First-principles data

Calculations on wurtzite-stannite Cu2CdGeS4 in #31 with DFT (r2SCAN) (remark: no self-trapped carrier was found) yield a stabilisation energy of the self-trapped hole relative to the delocalised hole of 0.00 eV.
With DFT (r2SCAN), we obtain for Au2SnO3 in P212121 (remark: no self-trapped carrier was found) a stabilisation energy of the self-trapped hole relative to the delocalised hole of 0.00 eV.
Calculations on Ga4GeSb2Se in #82 with DFT (r2SCAN) (remark: no self-trapped carrier was found) yield a stabilisation energy of the self-trapped hole relative to the delocalised hole of 0.00 eV.
Calculations on Tl2O in #166 with r2SCAN+rVV10 (remark: no self-trapped carrier was found) yield a stabilisation energy of the self-trapped hole relative to the delocalised hole of 0.00 eV.